{"formula": "Y₂HfO₅", "sg": "Pnma", "case": "temperature: 300", "xc": "Boltzmann equation in PET-MAD, on a structure that the potential relaxed and DFT didn't", "mode-averaged relative phonon linewidth ⟨Γ/ω⟩ (MLFF + BTE, 300 K) [%]": 8.99}